| Compound | Symmetry | Method | Remark | Total energy with respect to the C2/m-ordered phase [meV atom⁻¹] |
|---|---|---|---|---|
| MgZnO$_{2}$ (magnesium zinc oxide) | R-3m, No. 166 | LDA | doubtful: it includes the strain energy of another functional's geometry | 8.272 |